DFT results

Compound; Space group; Case; Theory; Result
Sc17Ti4Ta4C21 (scandium titanium tantalum carbide); P-1; (100) face; r2SCAN; specific surface energy 2.14 J/m^2
Ti3SnO8 (titanium tin oxide); P2; -; r²SCAN+U; bulk modulus B 219 GPa
Mg8Cd15Zn8PtO32; C2/m; -; r²SCANh; calculated bandgap 1.04 eV
Cs2Se2; Pbam; -; r²SCAN+rVV10; bulk modulus B 18 GPa